Calculated properties

Compound	System	Theory	Remark	Result
C in place of one Si atom in the top plane of the Ru/Si-terminated CsCl-type RuSi(110) surface	C moves off-site on relaxation	BEEF-vdW on rescaled rev-vdW-DF2 geometries	the same calculation in rev-vdW-DF2 missed its lab check on pure metals	ΔE_sub for C replacing Si, with μ(C) = E(CH4, gas) − 2 E(H2, gas) and μ(Si) = E(solid Si) per atom 4.18 eV; impurity segregation energy, E(this site) − E(same site type 4.2 Å deep) 0.02 eV
4H-SiC	C_Si–H_i complex, polytype 4H, total charge Q = 0, local symmetry Cs	RPBE at r²SCAN's lattice	-	shortest H–C bond length at the defect 1.106 angstrom; mean C–C distance (defect C to 3 neighbours) 1.570 angstrom
dissociation of adsorbed HCOOH into adsorbed CHOH and O on CO-precovered Ru(0001) (9.8 CO per nm²)	cell cross-section 1.02 nm^2	optB88-vdW//rev-vdW-DF2	not checked against measurements	reaction energy for separately adsorbed reactants and products 0.08 eV
amorphous InGaZnO4 generated with a cooling rate of 3 K/ps	O atom (neighbours Zn at 1.98 Å (which has 4 O), In at 2.03 Å (4 O), In at 2.13 Å (6 O); 2.42 Å from the defect) at an O vacancy (charge +2; the missing O was bonded to 1 In, 1 Ga and 2 Zn; nearest metals Zn at 2.1 Å, Zn at 2.3 Å, In at 2.5 Å, Zn at 3.0 Å and Ga at 3.1 Å)	HSE06 ΔSCF on r²SCAN geometries	not checked against measurements; a learned potential made the glass; includes a lasting rearrangement of the glass; without the cell's charged background, about 0.2 eV higher per unit of positive charge	ΔBE(O 1s) relative to the O mean in the defect-free film 0.44 eV